Calculated properties

## SiGe (F-43m) at 6.25% Zn occupancy of the Ge site (1.5×10²¹ Zn atoms per cm³), ordered alloy, periodic array of neutral dopants, at the undoped r2SCAN lattice, no spin-orbit coupling
r2SCAN meta-GGA results
remark: the same calculation in HSE06 missed its lab check
calculated host band gap change from the same number of free holes alone (jellium countercharge, no dopant atoms): 0.064 eV
optical effective mass of the undoped host with the same number of holes in a jellium background: 0.394 mₑ
unscreened plasma frequency ħω_p (undoped host, same hole density, compensating jellium): 3.20 eV

## SrTiO3 in the cubic Pm-3m structure with 4.17% of the O atoms replaced by F (2.1×10²¹ cm⁻³), periodic array of neutral dopants, at the undoped r2SCAN lattice, no spin-orbit coupling
HSE06 on r2SCAN geometries results
remark: this method missed its lab check; forms that distort the whole host were lower
calculated carrier-induced bandgap shift at matched electron density (undoped host, uniform neutralising background): 0.125 eV
electron optical mass in the jellium-doped pure host at equal carrier density: 0.715 mₑ
unscreened ħω_p (undoped host, same electron count, jellium background): 2.01 eV

## InAs (F-43m) with Sn on 3.12% of the As sites (5.6×10²⁰ cm⁻³), periodic array of neutral dopants, at the undoped r2SCAN+rVV10 lattice, no spin-orbit coupling
HSE06 on r2SCAN geometries results
remark: this method missed its lab check
calculated host band gap change from the same number of free holes alone (jellium countercharge, no dopant atoms): -0.008 eV
optical band gap widening (undoped host, same hole concentration, jellium background): 0.382 eV
optical effective mass of the undoped host with the same number of holes in a jellium background: 0.449 mₑ
unscreened plasma frequency ħω_p (undoped host, same hole density, compensating jellium): 1.31 eV

## heavily doped GaAs (F-43m) with 3.12% substitution of As by Sn ([Sn] = 6.9×10²⁰ cm⁻³), periodic array of neutral dopants, at the undoped r2SCAN lattice, no spin-orbit coupling
HSE06 on r2SCAN geometries results
remark: this method missed its lab check
calculated host band gap change from the same number of free holes alone (jellium countercharge, no dopant atoms): -0.017 eV
optical band gap widening (undoped host, same hole concentration, jellium background): 0.424 eV
optical effective mass of the undoped host with the same number of holes in a jellium background: 0.401 mₑ
unscreened plasma frequency ħω_p (undoped host, same hole density, compensating jellium): 1.54 eV

## hexagonal 2H-MoS2 (P63/mmc) with S sites 2.08% occupied by N (7.7×10²⁰ dopants/cm³), bulk layered crystal, periodic array of neutral dopants, at the undoped r2SCAN+rVV10 lattice, no spin-orbit coupling
TASK on r2SCAN+rVV10 geometries results
remark: the same calculation in HSE06 missed its lab check; the band edge that is followed isn't the host's outermost in this method
calculated host band gap change from the same number of free holes alone (jellium countercharge, no dopant atoms): 0.007 eV

## heavily doped AlP (F-43m) with 3.12% substitution of Al by Zn ([Zn] = 7.6×10²⁰ cm⁻³), periodic array of neutral dopants, at the undoped r2SCAN lattice, no spin-orbit coupling
TASK on r2SCAN geometries results
remark: the same calculation in HSE06 missed its lab check
calculated host band gap change from the same number of free holes alone (jellium countercharge, no dopant atoms): 0.030 eV
optical effective mass of the undoped host with the same number of holes in a jellium background: 0.633 mₑ
unscreened plasma frequency ħω_p (undoped host, same hole density, compensating jellium): 1.29 eV

## InAlP2 (P-4m2) with Zn on 12.5% of the In sites (1.4×10²¹ cm⁻³), ordered alloy, periodic array of neutral dopants, at the undoped r2SCAN lattice, no spin-orbit coupling
r2SCAN meta-GGA results
remark: the same calculation in HSE06 missed its lab check
calculated host band gap change from the same number of free holes alone (jellium countercharge, no dopant atoms): 0.054 eV
optical effective mass of the undoped host with the same number of holes in a jellium background: 0.702 mₑ
unscreened plasma frequency ħω_p (undoped host, same hole density, compensating jellium): 1.63 eV

## R3m phase of InGaZnO4 with zirconium impurities occupying 4% of the zinc lattice sites (4.9×10²⁰ per cm³), crystal with Ga and Zn in separate layers, periodic array of neutral dopants, at the undoped r2SCAN lattice, no spin-orbit coupling
TASK on r2SCAN geometries results
remark: the same calculation in HSE06 missed its lab check
calculated carrier-induced bandgap shift at matched electron density (undoped host, uniform neutralising background): -0.027 eV
absorption-edge blueshift for the pristine host with as many added electrons and a uniform compensating background: 1.041 eV
electron optical mass in the jellium-doped pure host at equal carrier density: 0.417 mₑ
unscreened ħω_p (undoped host, same electron count, jellium background): 1.80 eV

## cubic SrTiO3 (Pm-3m) with Ta at 3.7% of the Ti positions and a dopant density of 6.2 × 10²⁰ /cm³, periodic array of neutral dopants, at the undoped r2SCAN lattice, no spin-orbit coupling
TASK on r2SCAN geometries results
remark: the same calculation in HSE06 missed its lab check; forms that distort the whole host were lower
calculated carrier-induced bandgap shift at matched electron density (undoped host, uniform neutralising background): 0.059 eV
electron optical mass in the jellium-doped pure host at equal carrier density: 0.746 mₑ
unscreened ħω_p (undoped host, same electron count, jellium background): 1.07 eV

## Ia-3 In2O3 with 9.5×10²⁰ Te atoms/cm³ occupying 3.12% of the In positions, periodic array of neutral dopants, site beside 6 O, at the undoped r2SCAN lattice, site symmetry 3, no spin-orbit coupling
r2SCAN meta-GGA results
remark: the same calculation in HSE06 missed its lab check; another form is close in energy, and other methods may prefer it
calculated carrier-induced bandgap shift at matched electron density (undoped host, uniform neutralising background): -0.020 eV
absorption-edge blueshift for the pristine host with as many added electrons and a uniform compensating background: 1.206 eV
electron optical mass in the jellium-doped pure host at equal carrier density: 0.388 mₑ
unscreened ħω_p (undoped host, same electron count, jellium background): 1.84 eV

## heavily doped GaP (F-43m) with 3.12% substitution of P by Ge ([Ge] = 7.7×10²⁰ cm⁻³), periodic array of neutral dopants, at the undoped r2SCAN lattice, no spin-orbit coupling
LAK on r2SCAN geometries results
remark: the same calculation in HSE06 missed its lab check
calculated host band gap change from the same number of free holes alone (jellium countercharge, no dopant atoms): 0.021 eV
optical effective mass of the undoped host with the same number of holes in a jellium background: 0.489 mₑ
unscreened plasma frequency ħω_p (undoped host, same hole density, compensating jellium): 1.48 eV

## BAs (F-43m) at 3.12% Zn occupancy of the B site (1.1×10²¹ Zn atoms per cm³), periodic array of neutral dopants, at the undoped r2SCAN lattice, no spin-orbit coupling
LAK on r2SCAN geometries results
remark: the same calculation in HSE06 missed its lab check
calculated host band gap change from the same number of free holes alone (jellium countercharge, no dopant atoms): 0.018 eV
optical effective mass of the undoped host with the same number of holes in a jellium background: 0.358 mₑ
unscreened plasma frequency ħω_p (undoped host, same hole density, compensating jellium): 2.10 eV

## Si3Ge (P-4m2) with B on 1.04% of the Si sites (3.8×10²⁰ cm⁻³), ordered alloy, periodic array of neutral dopants, site beside 4 Si, at the undoped r2SCAN lattice, site symmetry -42m, no spin-orbit coupling
HSE06 on r2SCAN geometries results
remark: this method missed its lab check; another form is close in energy, and other methods may prefer it
calculated host band gap change from the same number of free holes alone (jellium countercharge, no dopant atoms): -0.011 eV
optical effective mass of the undoped host with the same number of holes in a jellium background: 0.328 mₑ
unscreened plasma frequency ħω_p (undoped host, same hole density, compensating jellium): 1.26 eV

## HfS2:Br (space group P-3m1) with Br substituting 5.56% of S, [Br_S] = 1.7×10²¹ cm⁻³, bulk layered crystal, periodic array of neutral dopants, at the undoped r2SCAN+rVV10 lattice, no spin-orbit coupling
HSE06 on r2SCAN+rVV10 geometries results
remark: this method missed its lab check
calculated carrier-induced bandgap shift at matched electron density (undoped host, uniform neutralising background): -0.016 eV
electron optical mass in the jellium-doped pure host at equal carrier density: 0.666 mₑ
unscreened ħω_p (undoped host, same electron count, jellium background): 1.85 eV

## heavily doped InSb (F-43m) with 6.25% substitution of Sb by S ([S] = 9.0×10²⁰ cm⁻³), periodic array of neutral dopants, at the undoped r2SCAN+rVV10 lattice, no spin-orbit coupling
TASK on r2SCAN geometries results
remark: the same calculation in HSE06 missed its lab check
calculated carrier-induced bandgap shift at matched electron density (undoped host, uniform neutralising background): -0.018 eV

## BAs (F-43m) with S on 6.25% of the As sites (2.3×10²¹ cm⁻³), periodic array of neutral dopants, at the undoped r2SCAN lattice, no spin-orbit coupling
LAK on r2SCAN geometries results
remark: the same calculation in HSE06 missed its lab check
calculated carrier-induced bandgap shift at matched electron density (undoped host, uniform neutralising background): -0.019 eV
electron optical mass in the jellium-doped pure host at equal carrier density: 0.419 mₑ
unscreened ħω_p (undoped host, same electron count, jellium background): 2.74 eV

## heavily doped AlP (F-43m) with 3.12% substitution of P by C ([C] = 7.6×10²⁰ cm⁻³), periodic array of neutral dopants, at the undoped r2SCAN lattice, no spin-orbit coupling
HSE06 on r2SCAN geometries results
remark: this method missed its lab check
calculated host band gap change from the same number of free holes alone (jellium countercharge, no dopant atoms): 0.005 eV
optical effective mass of the undoped host with the same number of holes in a jellium background: 0.613 mₑ
unscreened plasma frequency ħω_p (undoped host, same hole density, compensating jellium): 1.31 eV

## selenium-doped GaAlAs2 (P-4m2) containing 6.8×10²⁰ cm⁻³ of substitutional Se_As (3.12% of that sublattice), ordered alloy, periodic array of neutral dopants, at the undoped r2SCAN lattice, no spin-orbit coupling
LAK on r2SCAN geometries results
remark: the same calculation in HSE06 missed its lab check
calculated carrier-induced bandgap shift at matched electron density (undoped host, uniform neutralising background): -0.003 eV